DFT results

At the r2SCAN meta-GGA level, tetragonal Li2BaSiO4 [I-42m, #121] (+2% (100) biaxial strain) shows a CBM effective mass of 0.55 mₑ.

At the DFT-LDA level, BaMg2P2 [I4/mmm] shows a CBM effective mass of 0.28 mₑ.

According to r2SCAN meta-GGA, Mg4ZnSe5 [R-3m] has a CBM effective mass of 0.30 mₑ.

According to DFT (PBEsol), cubic Cs3RhH6 [Fm-3m, #225] has a CBM effective mass of 0.48 mₑ.

At the PBEsol+D3 level, orthorhombic tridymite (SiO2) [C2221, #20] (+3.6% [001]/[100] shear strain) shows a CBM effective mass of 0.64 mₑ. As measured, SiO2 (amorphous) has an electron mass of 0.5 m_e (film, tunnelling effective mass, thermally grown thin oxide, Fowler-Nordheim tunnelling).

At the mTASK level, orthorhombic Al8P5Bi3 [Amm2, #38] shows a CBM effective mass of 0.30 mₑ.

According to DFT (PBEsol), monoclinic Pb2Zn2Se3Te [C2, #5] has a CBM effective mass of 0.43 mₑ.

According to HSE06 hybrid DFT, tetragonal Cu2HgTiS4 [I-42m, #121] has a CBM effective mass of 0.64 mₑ.

At the N12 level, monoclinic NaHSe [C2/m, #12] shows a CBM effective mass of 0.35 mₑ.

According to EV93, rhombohedral MgCd2Hg2S5 [R3m, #160] has a CBM effective mass of 0.15 mₑ.

At the DFT-LDA level, tetragonal Ca2B2SiO7 [P-421m, #113] (uniaxial strain ε = -1% along [100]) shows a CBM effective mass of 0.60 mₑ.

At the HISS level, rhombohedral CH6BF4N3 [R3m, #160] shows a CBM effective mass of 2.01 mₑ.

According to TASK, tetragonal Sn3Pb5O8 [I4mm, #107] has a CBM effective mass of 0.37 mₑ.

According to GLLB-SC, NaNbWO6 [P-421m] (-0.5% biaxial strain in the (001) plane) (remark: doubtful) has a CBM effective mass of 1.18 mₑ.

At the DFT (PBEsol) level, monoclinic AuSbO2 [C2/m, #12] shows a CBM effective mass of 0.66 mₑ.

At the r2SCAN meta-GGA level, GeSi7 [Cm] (-0.8% biaxial strain in the (010) plane) shows a CBM effective mass of 0.26 mₑ.

According to DFT (PBEsol), monoclinic CaGe2O5 (+1.8% [100]/[010] shear strain) has a CBM effective mass of 0.34 mₑ.

At the optB88-vdW level, triclinic CsBH2F2 [P1, #1] shows a CBM effective mass of 0.99 mₑ.

At the DFT-LDA level, monoclinic CsLiCdSe2 [Cm, #8] shows a CBM effective mass of 0.20 mₑ.

At the DFT-LDA level, monoclinic Bi2YS4I [C2/m, #12] shows a CBM effective mass of 0.18 mₑ.

According to DFT-LDA, tetragonal Na2MgSnS4 [I-42m, #121] has a CBM effective mass of 0.29 mₑ.

At the DFT (PBEsol) level, tetragonal AuGaSe2 [P42/m, #84] shows a CBM effective mass of 0.66 mₑ.

According to mBJ, SnGeSc4S8 [R3m] (on the lattice of SnGeSc4Se8) has a CBM effective mass of 1.71 mₑ.

According to PBEsol+D3(BJ), tetragonal KNaTl2Cl8 [I-4, #82] (uniaxial strain ε = -2% along [100]) has a CBM effective mass of 0.54 mₑ.